Calculations on an O vacancy near the interface of amorphous HfO2 on amorphous InGaZn4O7 (1.8 Å into the amorphous InGaZn4O7 from interface 1) with TASK (remark: one site in one model; shallow levels aren't counted; a lower structure may be missing) yield a thermodynamically stable charge state for all Fermi levels in the gap of amorphous InGaZn4O7 of 2 e.